DFT results

Crystal & System & Method & Remark & ¹⁷O quadrupole coupling constant (C_Q) [MHz] & EFG tensor asymmetry \\
\hline
InGaZnO₄ with an amorphous structure & O atom (bonded to 2 Ga and 1 Zn; 3.16 Å from the defect) at an O vacancy holding two H (charge 0; as two H on metals; the missing O was bonded to 1 Ga and 2 Zn; nearest metals Zn at 1.5 Å, Zn at 2.7 Å, Zn at 2.8 Å, Zn at 3.5 Å and Ga at 3.5 Å) & DFT-r2SCAN & such values missed their lab check; a learned potential made the glass; the structure isn't a minimum in HSE06; includes a lasting rearrangement of the glass & 4.74 & 0.71 \\